{"compound": "Al3In2Sb5", "space_group": "I-4m2", "system": "(100)-oriented surface, 8.9 Å thin film", "method": "r²SCAN+SOC", "remark": "doubtful: it includes the strain energy of another functional's geometry", "γ_surf [J m-2]": 0.55}